With DFT-HSE06, we obtain for S on O's site next to interstitial H in monoclinic HfO2 (space group P21/c) (charge 0, spin 1/2, on the O site with 3 Hf at a mean 2.08 Å, about C1 symmetry, nucleus: Hf with 1 H at 1.98 Å, 6 O at 2.05 to 2.39 Å and 1 S at 2.39 Å, 1.98 Å from the atom with the most spin) (remark: this charge is never the stable one; the isotropic part lacks core polarization) a hafnium-177 hyperfine interaction tensor eigenvalue closest to zero of -2.07 MHz, a hafnium-177 hyperfine interaction tensor eigenvalue with the middle absolute value of -22.5 MHz and a ¹⁷⁷Hf HFC principal value Aii (greatest in magnitude) of -29.5 MHz.
With r2SCAN+rVV10, we obtain for the reaction CH3* + H* → CH4(g) (recombinative desorption) at neighbouring atoms of two dimers in one row (Ge-CH3 and Sn-H) on otherwise clean Ge(001)-2×1 (2.56 nm² cell) a transition-state interatomic distance of the C–H bond made in the reaction of 1.44 Å, a TS bond length of the Ge–C bond that is cleaved of 2.25 Å, a TS bond length of the Sn–H bond that is cleaved of 2.09 Å and a lower bound on the imaginary frequency of the transition state of 1281 cm^-1.
With HSE06 on r2SCAN geometries, we obtain for an In atom (bonded to 6 O at 2.12 to 2.39 Å) in amorphous InGaO_x (In/Ga = 3/1) (defect-free, quenched sample 5) (remark: such values missed their lab check, which had only other elements; a learned potential made the glass; the sign means little, as η is near 1) a C_Q (e²qQ/h) of ¹¹⁵In of 207 MHz.
Calculations on O on As's site near the interface of Al2O3 on As-terminated In0.5Ga0.5As(001) (4.4 Å into the In0.5Ga0.5As from interface 1, the upper As-terminated (001) face of In0.5Ga0.5As against Al2O3, at a site bonded to 2 Ga + 2 In) with TASK (remark: one site in one model; includes a wider rearrangement of the stack; the same calculation in HSE06 missed its lab check) yield an ε(+1/-1) − E_VBM, In0.5Ga0.5As of 0.45 eV.
Calculations on Os_{Ti} in antiferrodistortive SrTiO3 (charge +3, spin 1/2, about C1 symmetry, nucleus: O with 1 Os at 1.87 Å, 1 Ti at 2.16 Å and 2 Sr at 2.81 to 2.82 Å, 1.87 Å from the atom with the most spin, mean of 2 alike) with r2SCAN on HSE06 geometries (remark: some of the distortion may be the host's own; the sign means little, as η is near 1) yield a CQ(¹⁷O) of 3.26 MHz.
With transition-state theory on r2SCAN+rVV10, we obtain for the reaction Si-CH3 + HBr → Si-Br + CH4 of one molecule with one Si-CH3 bond in low-k organosilicate glass (SiCOH) with a 1:3 CH3:Si ratio (Si30C10O55H30 supercell) (at one 1.83 Å bond picked as typical, with the attacked Si bonded to 3 O and 1 C, and the leaving C to 3 H and 1 Si at angles of 109°, 111° and 112° to the bond) (remark: not checked against measurements; the glass is a bond-switching model; no tunnelling or back reaction) a lg A at 25 °C (prefactor A in s⁻¹, incl. ZPVE contribution) of 12.1, a common logarithm of the rate constant in s⁻¹ at T = 400 °C, given a molecule neighboring the bond of -2.2, a log10 per-bond rate (s⁻¹, equilibrated with 1 bar of gas, 400 °C) of -7.9, a lg A at 400 °C (prefactor A in s⁻¹, incl. ZPVE contribution) of 12.2, a common logarithm of the rate constant in s⁻¹ at T = 900 °C, given a molecule neighboring the bond of 3.9 and a log10 per-bond rate (s⁻¹, equilibrated with 1 bar of gas, 900 °C) of -2.1.
Calculations on BAs (F-43m) with Ge on 1.56% of the As sites (5.7×10²⁰ cm⁻³) (periodic array of neutral dopants, at the undoped r2SCAN lattice) with DFT-r2SCAN (remark: not checked against measurements) yield a mean lattice strain Δa/a on cell relaxation of -0.001 %, a relative change in lattice parameter per unit dopant concentration of -0.02 Å^3 and a calculated band gap change due to dopant-induced lattice strain alone of 0.000 eV.
With r2SCAN ΔSCF on r2SCAN+rVV10 geometries, we obtain for a C atom (in CH3; bonded to 3 H, and to 3 W of the surface) of the adsorbed product of the step AlMe3 → AlMe2* + Me* on W(110) surface with a 1/2 ML (2×1) oxygen overlayer in threefold sites (coverage 0.88 per nm²) (remark: not checked against measurements; the product may have lower forms) a ΔBE(C 1s) vs. C bonded to 3 H and Al in AlMe3(g) (adsorbate-free surface work function added) of -0.47 eV, an initial-state part of the C 1s shift (relative to C bonded to 3 H and Al in gaseous AlMe3, after adding the adsorbate-free surface's work function) of 2.47 eV and a final-state (screening) part of the C 1s shift (relative to C bonded to 3 H and Al in gaseous AlMe3, after adding the adsorbate-free surface's work function) of -2.94 eV.
With r2SCAN+rVV10, we obtain for a ferroelectric Pca2_1 Hf0.5Zr0.5O2(001) film sandwiched between W(110) electrodes under short-circuit conditions (8 cation planes thick, ordered alloy, bcc W strained to fit the film, abrupt single-domain model, polarization counted from cubic fluorite, with Nb in place of the metal of the electrode's first plane at its top interface, at the bottom electrode) (remark: this method missed its lab check; includes any change in the interface's bonding) a change in the interfacial barrier EC − EF on ferroelectric switching (P away from minus toward the electrode) of -0.57 eV and an effective interfacial screening length of -0.044 Å.
Calculations on the band of the O-H stretch of OH bonded to Al (the higher in wavenumber of 2 such; one mode per cell) at the reacting site before the step O-H* + HfCl4 → O-HfCl3* + HCl on amorphous Al2O3 surface carrying 7.2 × 10¹⁴ OH/cm² (1.1 nm² cell) with rev-vdW-DF2 (remark: such values missed their lab check in r2SCAN+rVV10; one small patch, and a learned potential made the glass; other bonds also changed, which the equation doesn't show) yield a vibrational frequency in the harmonic approximation of 3761 cm^-1.
With RPBE, we obtain for Al/Mo(110) (single adatom, 3% biaxial tensile strain) (remark: not checked against measurements) a ΔE_hop, easy direction of 0.442 eV.
With HSE06 on r2SCAN geometries, we obtain for an O atom (bonded to 2 In and 1 Ga; to 1 In and 2 Ga without the defect; 1.91 Å from the defect) at an O vacancy (charge +2; the missing O was bonded to 2 In and 2 Ga; nearest metals In at 2.0 Å, Ga at 2.3 Å, Ga at 2.4 Å, In at 2.5 Å and In at 3.5 Å) in amorphous InGaO_x (In/Ga = 1/2) (remark: such values missed their lab check; a learned potential made the glass) a C_Q (e²qQ/h) of ¹⁷O of 5.54 MHz.